Computed values

Formula & Space group & System & Functional & Result \\
\hline
Gd4MgRh & F-43m & (100) surface, ending in 2 Mg over Gd and 4 Gd and, on the other side, ending in 2 Rh over 2 Gd & r²SCAN & mean surface energy 1.06 J/m²; mean tensile surface stress averaged over directions 0.5 N/m \\
Ba₄TeSe₂S(013) surface & Imma, No. 74 & half a plane of Ba termination above Se₃S and, on the other side, half a plane of Ba termination above Te₂SeS & r2SCAN+rVV10 & mean surface energy 0.69 J/m²; filled surface states above valence top 0.36 eV; mean tensile surface stress averaged over directions 0.0 N/m \\
YAgSn(0001) surface & P6₃mc, No. 186 & half a plane of Y termination above Ag and, on the other side, half a plane of Y termination above Sn & r²SCAN & mean surface energy 1.34 J/m²; mean tensile surface stress averaged over directions -0.1 N/m \\
skutterudite RhP₃(110) surface & - & half a plane of P termination above 2 P & r²SCAN & mean surface energy 1.52 J/m²; mean tensile surface stress averaged over directions 0.4 N/m \\
Sc₂Ni₂In(110) surface & P4/mbm, No. 127 & 2 In termination above Sc and, on the other side, Sc termination above Ni & r²SCAN & mean surface energy 1.62 J/m²; mean tensile surface stress averaged over directions 1.1 N/m \\
Ba₃AlO(111) surface & Pm3̄m, No. 221 & O termination above Ba₃Al and, on the other side, Ba₃Al termination above O & r2SCAN+rVV10 & mean surface energy 0.74 J/m²; mean tensile surface stress averaged over directions -0.1 N/m \\
Ag2TeSe3 & Cc & (100) surface, ending in Ag2TeSe3 over Ag2TeSe3 & r2SCAN+rVV10 & mean surface energy 0.45 J/m²; mean tensile surface stress averaged over directions 0.7 N/m \\
Ba₃Pt₂O₇(130) surface & Cc, No. 9 & Ba termination above Ba₃O₂ and, on the other side, Ba₆O termination above 4 O & r²SCAN & mean surface energy 0.63 J/m²; mean tensile surface stress averaged over directions 1.0 N/m \\
TaCo₄Ga₃(101) surface & I4/mmm, No. 139 & Co termination above Ga, Co and Ta and, on the other side, Ga termination above Co, Ga, Co and Ta & r²SCAN & mean surface energy 2.12 J/m²; mean tensile surface stress averaged over directions 2.5 N/m \\
PrFe4Sb12 & Im-3 & (110) surface, ending in half a plane of Sb over Sb and, on the other side, ending in half a plane of Sb over Fe2Sb2 & r²SCAN & mean surface energy 0.82 J/m²; mean tensile surface stress averaged over directions 0.1 N/m \\
Ba₂Pd₃AuSb₄(001) surface & P4̄m2, No. 115 & half a plane of Ba termination above Sb and, on the other side, half a plane of Ba termination above Pd & r2SCAN+rVV10 & mean surface energy 1.10 J/m²; mean tensile surface stress averaged over directions -0.2 N/m \\
Sc3Se2S & Immm & (011) surface, ending in Se over Sc and, on the other side, ending in Sc over S & r²SCAN & mean surface energy 0.98 J/m²; mean tensile surface stress averaged over directions 1.2 N/m \\
SmMn₂Si₂(001) surface & I4/mmm, No. 139 & Sm termination above Si and, on the other side, Si termination above 2 Mn & r²SCAN & mean surface energy 1.74 J/m²; mean tensile surface stress averaged over directions 0.3 N/m \\
ZnIn₂SnSb₄(001) surface & I4̄2m, No. 121 & half a plane of Sb termination above ZnSn and, on the other side, half a plane of Sb termination above 2 In & r2SCAN+rVV10 & mean surface energy 0.73 J/m²; mean tensile surface stress averaged over directions 0.7 N/m \\
Y3Cu4Sn4 & Immm & (001) surface, ending in Y over 2 Cu and, on the other side, ending in YSn2 over Y & r²SCAN & mean surface energy 1.29 J/m²; mean tensile surface stress averaged over directions 1.1 N/m \\
YPd₃S₄(110) surface & Pm3̄n, No. 223 & PdS₂ termination above Pd and, on the other side, Pd termination above YS₂ & r²SCAN & mean surface energy 0.96 J/m²; mean tensile surface stress averaged over directions 1.3 N/m \\
LuYO3 & C2 & (11-1) surface, ending in Lu2YO3 over LuO3 and, on the other side, ending in O over YO, O and 2 Y & r²SCAN & mean surface energy 1.41 J/m²; filled surface states above valence top 0.32 eV; empty surface states below conduction bottom 0.75 eV; mean tensile surface stress averaged over directions 0.4 N/m \\
Cu₂GeSeS₂(101) surface & Imm2, No. 44 & 2 Cu termination above Ge and, on the other side, SeS₂ termination above Ge & r²SCAN & mean surface energy 0.40 J/m²; mean tensile surface stress averaged over directions 0.5 N/m \\
WRu3 & P-6m2 & (10-11) surface, ending in W over Ru and, on the other side, ending in Ru over Ru and Ru & r²SCAN & mean surface energy 3.05 J/m²; mean tensile surface stress averaged over directions 3.8 N/m \\
Cu₂AlBSe₄(102) surface & I4̄, No. 82 & Se termination above Cu₂AlBSe₂ & r²SCAN & mean surface energy 0.44 J/m²; filled surface states above valence top 0.20 eV; empty surface states below conduction bottom 0.84 eV; mean tensile surface stress averaged over directions 0.4 N/m \\
Ni₄Ge₃Si(100) surface & Pm, No. 6 & Ge termination above Ni and, on the other side, Ge termination above 2 Ni & r²SCAN & mean surface energy 1.93 J/m²; mean tensile surface stress averaged over directions 2.4 N/m \\
Fe4AgAl5 & P4/mmm & (100) surface, ending in Fe4Ag over 5 Al and, on the other side, ending in 5 Al over Fe4Ag & r²SCAN & mean surface energy 2.02 J/m²; mean tensile surface stress averaged over directions 1.9 N/m \\
Ca₁₁Si₄O₁₈S(101) surface & I4/mmm, No. 139 & CaS termination above Ca and, on the other side, Ca termination above 2 O & r²SCAN & mean surface energy 1.13 J/m²; filled surface states above valence top 0.51 eV; empty surface states below conduction bottom 0.73 eV; mean tensile surface stress averaged over directions 0.1 N/m \\
LaPt₃Ga₄(100) surface & P4/mmm, No. 123 & LaPtGa₂ termination above Pt₂Ga₂ and, on the other side, Pt₂Ga₂ termination above LaPtGa₂ & r²SCAN & mean surface energy 1.19 J/m²; mean tensile surface stress averaged over directions 0.8 N/m \\
PrFeGe₃(101) surface & I4mm, No. 107 & half a plane of Pr termination above Ge & r²SCAN & mean surface energy 1.14 J/m²; mean tensile surface stress averaged over directions 1.4 N/m \\
Remeika phase La₃Rh₄Sn₁₃(100) surface & - & half a plane of Sn termination above 2 Sn and LaRh₄ and, on the other side, half a plane of Sn termination above La₂Sn₅ & r²SCAN & mean surface energy 0.92 J/m²; mean tensile surface stress averaged over directions 1.6 N/m \\
Na2LiAlF6 & P21/c & (001) surface, ending in F over 2 Na and, on the other side, ending in 2 F over LiAl & r²SCAN & mean surface energy 0.70 J/m²; filled surface states above valence top 0.88 eV; mean tensile surface stress averaged over directions 0.5 N/m \\
SrCaYBiO₆(001) surface & P1̄, No. 2 & SrCaO₂ termination above O and, on the other side, 2 O termination above YBi & r²SCAN & mean surface energy 1.11 J/m²; filled surface states above valence top 0.49 eV; empty surface states below conduction bottom 0.76 eV; mean tensile surface stress averaged over directions 0.5 N/m \\
Sr₅Ge₃(001) surface & I4/mcm, No. 140 & Ge termination above 2 Sr and, on the other side, 2 Sr termination above SrGe₂ & r²SCAN & mean surface energy 0.82 J/m²; mean tensile surface stress averaged over directions -0.6 N/m \\
BaLa₅Te₈(100) surface & I4̄, No. 82 & Te termination above 2 La and, on the other side, Te termination above La & r2SCAN+rVV10 & mean surface energy 0.64 J/m²; mean tensile surface stress averaged over directions 0.3 N/m \\
Cd5TeS4 & R3m & (11-23) surface, ending in Te over Cd and, on the other side, ending in Cd over S, Cd, S, Cd, S, Cd and S & r2SCAN+rVV10 & mean surface energy 0.54 J/m²; mean tensile surface stress averaged over directions 0.1 N/m \\
Y₅Pt₃(0001) surface & P6₃/mcm, No. 193 & 2 Y termination above Y₃Pt₃ and, on the other side, Y₃Pt₃ termination above 2 Y & r²SCAN & mean surface energy 0.96 J/m²; mean tensile surface stress averaged over directions 1.2 N/m \\